Simulation summary

According to BLYP, the (010) surface of Zr2NiCu [P21/m] (8.3 Å film) has a calculated band gap E_g of 0.0 eV.
At the r2SCAN meta-GGA level, Si substituting for Ga in La3Ga [P63/mmc] (1 in 6) shows an energy of substitution of -0.2 eV.
At the r2SCAN+D3(BJ) level, CsRb2OsO4 [I-4m2] (remark: doubtful: the cell's symmetry or starting geometry may have kept it from a lower structure) shows an electronic DOS in a window of about ±0.4 eV centered on the Fermi energy of 0.353 states/eV per atom and an electron spin polarization in an energy window around E_F of 98.50 %.
According to r2SCAN+rVV10, Au1 Br3 I2 K2 [P1, No. 1] (remark: doubtful) has a hole eff. mass (directional harmonic avg.) of 0.293 m_e.